Within DD-PBE0 on HSE06 geometries, the Au(Si) defect in 3C-silicon carbide (3C polytype, charge +1, spin 1, about C1 symmetry) (remark: the ground state is unsure) is found to have a total spin population on the Au atoms of 0.36 electrons, a total spin population on the C atoms of 1.46 electrons and a total spin population on the Si atoms of 0.18 electrons.